DFT results

Compound; Symmetry; System; Theory; Remark; Result
diamond cubic Si; -; Ga-Au pair (GaSi–AuSi), in the q = -2 charge state; r²SCAN; "such values missed their lab check; one k-point can split like atoms by about 0.3 eV; the frozen core may make Si's shifts 10 to 20% too large"; average change in silicon 2p binding energy from its perfect-crystal value for 3 atoms 4.9 Å from the defect center (initial-state approximation) -0.36 eV
4H-SiC; P6₃mc, No. 186; O-Al pair (Oᵢ–Al_Si), 4H structure, charge state +1, at the silicon site coordinated by 4 C at 1.88 to 1.89 Å and the carbon site coordinated by 4 Si at 1.88 to 1.90 Å; r²SCAN; such values missed their lab check; "average change in silicon 2p binding energy from its perfect-crystal value for 2 atoms 3.0 Å from the defect center (initial-state approximation) 0.46 eV; average change in carbon 1s binding energy from its perfect-crystal value for 2 atoms 3.3 Å from the defect center (initial-state approximation) 0.62 eV; average change in silicon 2p binding energy from its perfect-crystal value for 2 atoms 3.6 Å from the defect center (initial-state approximation) 0.16 eV; average change in carbon 1s binding energy from its perfect-crystal value for 2 atoms 3.7 Å from the defect center (initial-state approximation) 0.58 eV; defect-induced change in the 2p binding energy of one silicon atom 3.8 Å from the center of the defect (initial-state model, relative to the perfect crystal) 0.42 eV; average change in carbon 1s binding energy from its perfect-crystal value for 2 atoms 4.3 Å from the defect center (initial-state approximation) 0.68 eV"